Simulation summary

DyNi2B2C (I4/mmm) by DFT (r2SCAN) => magnitude of e²qQ/h at the B site 1.21 MHz, highest nuclear quadrupole resonance frequency of boron 0.607 MHz, electric field gradient Vzz at C -1.70 ×10²¹ V/m², C quadrupolar asymmetry parameter ηQ 0.00
intermetallic SrLaIn2 (P4/mmm) by DFT (r2SCAN) => ħω_p 3.65 eV, rms electron group velocity at EF 5.03 ×10⁵ m/s, ρ·λ 20.6 ×10⁻¹⁶ Ω m², plasma frequency along the direction where it is lowest 3.29 eV, maximum plasma energy ħω_p 4.27 eV, best-axis ρλ 16.4 ×10⁻¹⁶ Ω m²